Calculations on antiperovskite tetracobalt nitride (+1.6% equibiaxial strain in (001)) with SevenNet-l3i5 (machine-learned potential) yield a volume of 10 Å³/atom.
Calculations on HfZr4Zn [P4/mmm] with r2SCAN yield a density of states within about 0.2 eV of the Fermi level of 1.219 states/eV per atom, a Drude plasma energy (mean over directions) of 4.305 eV, a Drude plasma energy (in the basal plane) of 4.822 eV, a Drude plasma energy (along c) of 3.019 eV, a resistivity times mean free path, ρλ (mean over directions) of 9.693 10⁻¹⁶ Ω m² and a resistivity times mean free path, ρλ (in the basal plane) of 7.736 10⁻¹⁶ Ω m².
Calculations on SrMg3SnN4 [No. 8] (biaxially strained by +2.25% in the (001) plane, cell otherwise fixed) with SevenNet-0 (machine-learned potential) (remark: without LO-TO splitting) yield a highest zone-center phonon frequency of 597 cm-1.
Calculations on Zr4PtGa [No. 97] with MS-PBEl yield a formation energy of -0.7 eV/atom.